Computed values

- Ta₃B₂ in P4/mbm: r2SCAN superconducting transition temperature for μ* = 0.10 0.00 K, superconducting transition temperature for μ* = 0.16 0.00 K
- pyrite-type PdSb₂: PBEsol with spin–orbit coupling superconducting transition temperature for μ* = 0.10 0.00 K, superconducting transition temperature for μ* = 0.16 0.00 K
- Ta4Nb4Ru in I4/mmm: PBEsol with spin–orbit coupling superconducting transition temperature for μ* = 0.10 4.2 K, superconducting transition temperature for μ* = 0.16 1.8 K
- cubic TiAl₃: r2SCAN superconducting transition temperature for μ* = 0.10 0.33 K, superconducting transition temperature for μ* = 0.16 0.00 K
- Ti₂Ta₂In in I4/mmm: PBEsol with spin–orbit coupling superconducting transition temperature for μ* = 0.10 2.0 K, superconducting transition temperature for μ* = 0.16 0.63 K
- CaAu₂Si₂ in I4/mmm: PBEsol with spin–orbit coupling superconducting transition temperature for μ* = 0.10 0.36 K, superconducting transition temperature for μ* = 0.16 0.00 K
- LaRuSi₃ in I4mm: r2SCAN superconducting transition temperature for μ* = 0.10 2.1 K, superconducting transition temperature for μ* = 0.16 0.51 K
- Ca₂Ni₃Cu in R3̄m: r2SCAN superconducting transition temperature for μ* = 0.10 0.00 K, superconducting transition temperature for μ* = 0.16 0.00 K
- ZrCuGeAs in P4/nmm: r2SCAN superconducting transition temperature for μ* = 0.10 0.00 K, superconducting transition temperature for μ* = 0.16 0.00 K
- Y₂AsS in R3̄m: r2SCAN superconducting transition temperature for μ* = 0.10 0.14 K, superconducting transition temperature for μ* = 0.16 0.00 K
- Sc2CoNiAl in Imm2: r2SCAN superconducting transition temperature for μ* = 0.10 0.97 K, superconducting transition temperature for μ* = 0.16 0.14 K
- Pd₂Si in Pnma: r2SCAN superconducting transition temperature for μ* = 0.10 0.00 K, superconducting transition temperature for μ* = 0.16 0.00 K
- D022 TaAl₃ in I4/mmm: r2SCAN superconducting transition temperature for μ* = 0.10 0.00 K, superconducting transition temperature for μ* = 0.16 0.00 K
- La₂IrAu₃Ge₄ in P4mm: r2SCAN superconducting transition temperature for μ* = 0.10 0.94 K, superconducting transition temperature for μ* = 0.16 0.24 K
- RhGe₄ in P3₁21: r2SCAN superconducting transition temperature for μ* = 0.10 3.3 K, superconducting transition temperature for μ* = 0.16 1.4 K
- cubic Laves phase TaCr₂: PBEsol with spin–orbit coupling superconducting transition temperature for μ* = 0.10 11 K, superconducting transition temperature for μ* = 0.16 6.2 K
- LuNiSi2 in Cmcm: r2SCAN superconducting transition temperature for μ* = 0.10 0.65 K, superconducting transition temperature for μ* = 0.16 0.00 K
- ScPtIn in P6̄2m: r2SCAN superconducting transition temperature for μ* = 0.10 4.1 K, superconducting transition temperature for μ* = 0.16 2.1 K
- BaPt in P6₃/mmc: PBEsol with spin–orbit coupling superconducting transition temperature for μ* = 0.10 0.00 K, superconducting transition temperature for μ* = 0.16 0.00 K
- MgZn2-type YbCd₂: r2SCAN superconducting transition temperature for μ* = 0.10 0.00 K, superconducting transition temperature for μ* = 0.16 0.00 K
- YPdSn in P-62m: PBEsol with spin–orbit coupling superconducting transition temperature for μ* = 0.10 0.00 K, superconducting transition temperature for μ* = 0.16 0.00 K
- VWMo₂ in Fm3̄m: r2SCAN superconducting transition temperature for μ* = 0.10 0.00 K, superconducting transition temperature for μ* = 0.16 0.00 K
- Y₃Pd₅ in Cmcm: r2SCAN superconducting transition temperature for μ* = 0.10 0.00 K, superconducting transition temperature for μ* = 0.16 0.00 K
- Ti2InN in P63/mmc: r2SCAN superconducting transition temperature for μ* = 0.10 2.0 K, superconducting transition temperature for μ* = 0.16 0.41 K